{"compound": "TiSi2 (titanium disilicide)", "space_group": "Cmcm, #63", "system": "Pt_Si, the 4c Si site whose nearest neighbor is Si at 2.51 Å", "method": "DFT-PBEsol", "remark": "not checked against measurements", "relative formation energy of Pt (most stable site = 0) under extreme Ti-rich conditions, at which a native defect forms at no energy cost [eV]": 0.00, "relative formation energy of Pt (most stable site = 0) under extreme Si-rich conditions, at which a native defect forms at no energy cost [eV]": 0.00, "formation energy relative to the most stable Pt site, at the midpoint of the chemical potential range [eV]": 0.00}
{"compound": "Al-terminated Al3Ti(110) with one Al atom in the surface plane replaced by Br", "system": "Br relaxes off the site", "method": "RPBE on rescaled rev-vdW-DF2 geometries", "remark": "the same calculation in rev-vdW-DF2 missed its lab check on pure metals", "substitution energy of Br for Al (Br referenced to gas-phase HBr minus ½ H2, Al to solid Al) [eV]": -0.23, "segregation energy relative to the equivalent site 5.4 Å below the surface (negative if this site is favored) [eV]": -2.83}
{"compound": "amorphous Si3N4 with 4.3 NH2 and 4.3 NH per nm²", "system": "bis(ethylcyclopentadienyl)ruthenium adsorbed on a full inhibitor layer of butanal (bound by butanal → C4H8O*; 0.9 per nm²), 1.16 nm² cell", "method": "transition-state theory on rev-vdW-DF2//r2SCAN+rVV10", "remark": "not checked against measurements; one patch of a glass that a learned potential made; the slab has a lower form; with estimated vibrations", "Arrhenius activation energy Ea,des for desorption of the intact molecule, T = 250 °C [eV]": 0.84, "log10 of the rate constant for non-dissociative desorption in s⁻¹ at 150 °C": 8.2, "log10 of the rate constant for non-dissociative desorption in s⁻¹ at 250 °C": 10.1, "log10 of the rate constant for non-dissociative desorption in s⁻¹ at 350 °C": 11.4}
{"compound": "regular Ga-O bonding site near the all-amorphous interface of Al2O3 on InGa3Zn2O8", "system": "0.9 Å into the amorphous InGa3Zn2O8 from interface 2, total charge 0, reaction: Ga-O + H2 → Ga-H + H-O", "method": "HSE06 + transition-state theory with a kT/h prefactor", "remark": "one path at one site in one model; not checked against measurements", "log10(kf/s⁻¹) with zero-point energy correction at 125 °C": 1.0, "log10(kf/s⁻¹) with zero-point energy correction at 400 °C": 6.1, "log10(k_reverse [s⁻¹]) at 125 °C, incl. ZPE": 8.9, "log10(k_reverse [s⁻¹]) at 400 °C, incl. ZPE": 10.8}
{"compound": "gas-phase reaction Sn(iPr)4 → SnH(iPr)3 + propene", "method": "CCSD(T)//PBE0-D3(BJ)", "remark": "not checked against measurements", "Δ‡H at 298 K (one step) [kJ/mol]": 314.1}
{"compound": "gas-phase dissociative ionization e⁻ + AlCl2(OtBu) → AlCl(OtBu) + Cl⁺ + 2 e⁻", "method": "ωB97M-V//ωB97X-D3(BJ)", "remark": "not checked against measurements", "minimum energy thermochemically required for the reaction at 0 K [eV]": 18.11}
{"compound": "fcc Cu(100) roughened by a half-monolayer strip of its own atoms between two straight steps", "system": "steps about 12.6 Å apart, 64 Å² surface cell", "method": "DFT-r2SCAN", "remark": "not checked against measurements", "fraction of reflected electrons with conserved in-plane wavevector": 0.23, "interband reflection probability of electrons": 0.00}
{"compound": "O vacancy decorated with 2 H atoms near the amorphous Al2O3/amorphous InGaZnO4 interface", "system": "1.6 Å into the amorphous InGaZnO4 from interface 2", "method": "DFT-HSE06", "remark": "one site in one model; a metastable level; the glass itself may hold the carrier; the passivant doesn't stay bonded at the defect; this method missed its lab check", "ε(+1/0) − E_VBM, a-InGaZnO4 [eV]": 2.09}
{"compound": "the first transition state in the aqueous cleavage of the Si-Si bond of Si(OH)3-SiH3 (a cluster model of silicon) by OH⁻", "system": "2 further explicit waters, etchant at 1 mol/L, associative path; at this point: Si-O forms and H transfer", "method": "ωB97M-V/SMD//B3LYP-D4", "WBI(Si–Si_leaving)": 0.88, "IAO partial charge of the central Si [e]": 1.53, "partial charge on the leaving silicon from intrinsic atomic orbital analysis [e]": 0.27, "Wiberg bond index of the forming Si–O bond": 0.21}
{"compound": "elementary step SiH2Br* → SiH2* + Br* on the Si-terminated (210) surface of TiSi (cell with b < c < a)", "method": "harmonic transition-state theory on r2SCAN+rVV10//rev-vdW-DF2", "remark": "the same calculation in rev-vdW-DF2 missed its lab check on barriers", "200 °C forward rate constant, log10(k/s⁻¹)": 11.7, "300 °C forward rate constant, log10(k/s⁻¹)": 11.9, "400 °C forward rate constant, log10(k/s⁻¹)": 12.0, "300 °C reverse rate constant per site at unit coverages, log10(k/s⁻¹)": 10.6}
{"compound": "CH3CH(ads) → CH2CH(ads) + H(ads) on the Ru(10-15) surface", "method": "rev-vdW-DF2", "remark": "not checked against measurements", "surface reaction energy ΔE, each adsorbate in its own cell [eV]": -0.38}
{"compound": "body-centered cubic tungsten", "system": "Ge_W", "method": "DFT-PBEsol", "remark": "this method missed its lab check", "isotropic elastic dipole (positive for lattice expansion) [eV]": -2.8}
{"compound": "Ni2LaGe2", "space_group": "I4/mmm, #139", "system": "r2SCAN structure", "method": "HSE06 + Boltzmann transport with a constant mean free path", "remark": "the same calculation in r2SCAN missed its lab check", "ordinary low-field Hall coefficient RH for B ∥ a at 295 K (negative for electrons) [×10⁻¹⁰ m³/C]": 2.17, "low-field ordinary Hall coefficient RH at 295 K for B ∥ c [×10⁻¹⁰ m³/C]": -1.09, "orientation-averaged normal Hall coefficient at 295 K (low field, negative for n-type conduction) [×10⁻¹⁰ m³/C]": 1.09}
{"compound": "dehydrated a-SiO2 (strained, exposed Si sites, 1.4 free OH nm⁻²)", "system": "N atom (in C3H8N; bonded to 2 C, and to Si of the surface; accepting an H bond from O) of reacted Hf(NEtMe)4 (split into C6H16HfN2 (on O and Si) and 2 × C3H8N (on Si)), coverage 0.69 per nm²", "method": "r2SCAN ΔSCF on r2SCAN+rVV10 geometries", "remark": "its lab check passed, but had no case like this; one small patch, and a learned potential made the glass; the surface is metastable, as it has a lower form; other products may be lower", "nitrogen 1s ionisation energy referred to the adsorbate-free surface's vacuum level after calibration against a single measured line [eV]": 404.10}
{"compound": "Cu2O(100) with 5.6 bridging OH per nm² (a model of copper's native oxide), carrying the product of O-H* + RuO4 → O-RuO3(OH)*", "system": "H2 adsorbed, 1.43 nm² cell, gas at 10 Pa", "method": "transition-state theory on HSE06-D3(BJ)//r2SCAN+rVV10", "remark": "not checked against measurements; the precursor's own reaction is doubtful", "log10 θeq of the intact molecule at 250 °C, neglecting reactions": -7.6}
{"compound": "NH2/H-terminated Si(100)-(2×1) (one of each per dimer, all NH2 on the same side of the dimer row)", "system": "band of the Si-H stretch of SiH bonded to three Si (3 modes per cell) at the reacting site before the step N-H* + HfCl4 → N-HfCl3* + HCl, 1.2 nm² cell", "method": "DFT-PBEsol", "remark": "not checked against measurements; rough, from few k-points", "per-cell infrared absorption intensity summed over x and y in the surface plane [km/mol]": 110}
{"compound": "parallel bilayer of SnS2 on H-MoTe2 sliding from AbA BcA to AbA CaB stacking", "system": "sites lettered from the bottom, anions in capitals, strained to a common lattice", "method": "HSE06-D3(BJ) on r2SCAN+rVV10 geometries", "remark": "not checked against measurements", "change in the vacuum-to-vacuum electric potential difference, top minus bottom [mV]": 152.5, "switchable 2D polarization (half the absolute change in out-of-plane dipole moment per unit area) [pC/m]": 0.675}
{"compound": "gaseous ZnMe(iPr)", "system": "name: isopropyl(methyl)zinc", "method": "B2GP-PLYP-D3(BJ)//ωB97X-D3(BJ)", "remark": "not checked against measurements", "IP_ad [eV]": 8.00}
{"compound": "ZB indium(III) phosphide", "system": "Ni_i", "method": "DFT-HSE06", "remark": "a lower state may be missing; this method missed its lab check on levels", "zero-phonon line (ZPL) for hole capture at q = 0 [eV]": 1.05, "Franck–Condon shift for hole capture at charge 0 [eV]": 0.23, "avg. phonon energy (h⁺ capture at q = 0) [meV]": 22, "lower bound on the Huang–Rhys factor S for hole capture in charge state 0": 10.4, "classical activation energy for non-radiative capture of a hole by the defect with charge 0 [eV]": 0.72, "emission maximum assuming radiative hole capture by a center of charge 0 [eV]": 0.82}
{"compound": "Si3H8* → SiH3SiHSiH3* + H* on O-precovered, Si-terminated tetragonal MoSi2(112) (12.1 O/nm²)", "system": "1.24 nm² cell", "method": "r2SCAN+rVV10//rev-vdW-DF2", "remark": "not checked against measurements; the surface itself rearranges; the layer has a lower arrangement that the search missed; may include a further rebuilding of the surface", "surface reaction energy ΔE, each adsorbate in its own cell [eV]": -0.60}
{"compound": "amorphous gallium-zinc oxide (1:5 Ga:Zn)", "system": "O vacancy holding one H (charge 0; as H on metal; the missing O was bonded to 4 Zn; nearest metals Zn at 1.9 Å, Zn at 1.9 Å, Zn at 1.9 Å, Zn at 2.7 Å and Zn at 2.9 Å)", "method": "DFT-HSE06", "remark": "not checked against measurements; a learned potential made the glass; it may ionize in a larger cell", "energy relative to the average of the two neighboring charge states (positive if this form is never stable) [eV]": 0.46}
{"compound": "single gas-phase pair of neutral N and In atoms", "system": "lowest electronic state found, the interaction energy over the bare nuclei's repulsion", "method": "scalar-relativistic r2SCAN", "remark": "not checked against measurements", "interatomic screening function at 1.6 Å separation": 0.000392, "interatomic screening function at 1.8 Å separation": -0.000418, "interatomic screening function at 2 Å separation": -0.000710}
{"compound": "fcc Rh(111) / Mo-terminated A15 Mo3Si(001) junction", "system": "listed from the bottom up, matched at 15:4 surface cells, strained by up to 1.4%, each crystal's close-packed rows turned from the last one's by 14°", "method": "DFT-r2SCAN", "remark": "this method missed its lab check; an idealized interface; it has moments that may be an artifact", "Wad (Mo3Si on Rh) [J m-2]": 5.08}
{"compound": "amorphous InGaZnO4 (a-InGaZnO4)", "system": "Ga atom (neighbours O at 1.82, 1.83, 1.85 and 1.91 Å; nearest metal In at 2.92 Å; 2.92 Å from the defect) at interstitial H (charge 0; as H on metal; nearest metals Zn at 1.7 Å, Zn at 2.7 Å, Zn at 2.8 Å, Ga at 2.9 Å and Zn at 3.0 Å)", "method": "LAK on r2SCAN geometries", "remark": "a learned potential made the glass; this form is never the stable one in HSE06", "site-projected s spin magnetisation (PAW sphere) [electrons]": -0.001, "α minus β p-electron population in the atom's PAW sphere [electrons]": -0.002, "d-orbital spin population in the atom's PAW sphere [electrons]": 0.000}
{"compound": "Sn7Ir5", "space_group": "I4mm, #107", "system": "r2SCAN structure", "method": "r2SCAN with spin–orbit coupling + Boltzmann transport with a constant mean free path", "remark": "not checked against measurements", "orbital MR (B ⊥ I, Bλ = 100 T nm, three-axis average) [%]": 1.5, "orbital MR (B ⊥ I, Bλ = 1000 T nm, three-axis average) [%]": 29, "longitudinal orbital MR ratio [ρ(B) − ρ(0)]/ρ(0) at Bℓ = 100 T nm, three-axis mean [%]": 0.92, "longitudinal orbital MR ratio [ρ(B) − ρ(0)]/ρ(0) at Bℓ = 1000 T nm, three-axis mean [%]": 17}
{"compound": "gaseous AuCl(C2H4)", "system": "name: chloro(ethylene)gold", "method": "ωB97M-V//ωB97X-D3(BJ)", "Cl 3p contribution to the hole orbital after ionisation without geometry relaxation [%]": 80, "Au 5d contribution to the hole orbital after ionisation without geometry relaxation [%]": 19, "rms radius of the hole orbital for vertical ionization [Å]": 1.5}
{"compound": "reaction Ta((CH3)3CN)(N(CH3)2)2N* → Ta((CH3)3CN)(N(CH3)2)2* + N* on N-terminated ε-TaN(10-11)", "method": "r2SCAN+rVV10//rev-vdW-DF2", "remark": "this method puts whole depositions too far uphill", "surface reaction energy ΔE, each adsorbate in its own cell [eV]": -0.32}
{"compound": "amorphous Al2O3 with 7.2 F per nm²", "system": "surface F atom (bonded to Al; 1.0 Å above the adsorbate-free surface's top heavy atom) beside intact adsorbed BF3, coverage 0.90 per nm²", "method": "r2SCAN ΔSCF on r2SCAN+rVV10 geometries", "remark": "its lab check passed, but had no case like this; one small patch, and a learned potential made the glass; the surface is metastable, as it has a lower form; a bond of the surface opens", "fluorine 1s ionisation energy referred to the adsorbate-free surface's vacuum level after calibration against a single measured line [eV]": 691.23}
{"compound": "the gas-phase dissociative ionization e⁻ + HfF4(PMe3) → HfF4 + PMe3⁺ + 2 e⁻", "method": "PBE0-D3(BJ)//ωB97X-D3(BJ)", "remark": "not checked against measurements", "minimum energy thermochemically required for the reaction at 0 K [eV]": 8.52}
{"compound": "atomic tantalum adsorbed on Si-terminated TaSi2(10-12)", "method": "r2SCAN+rVV10//rev-vdW-DF2", "remark": "the same calculation in rev-vdW-DF2 missed its lab check", "ΔE_form vs. Ta(s) [eV]": 0.87}
{"compound": "second intermediate formed during Si–N scission of the Si3N4 model cluster Si(NH2)(OH)2-N(SiH3)2 by HF2⁻ in water", "system": "3 further explicit waters, etchant at 1 mol/L, associative path; at this point: adduct", "method": "B3LYP-D4/C-PCM", "Si–N distance to the leaving group [Å]": 1.835}
{"compound": "interstitial H in a stack of amorphous ZrO2 between TiN(001) electrodes with 5.2 more O per nm²", "system": "8.1 Å from the electrode's outer plane at interface 1, in the amorphous ZrO2, 8.6×10¹³ per cm²", "method": "LAK", "remark": "one site in one model; includes a wider rearrangement of the stack; only one void was searched; not checked against measurements", "formation energy at the Fermi energy of the electrode, using the H2 molecule as the chemical potential reference [eV]": 0.16}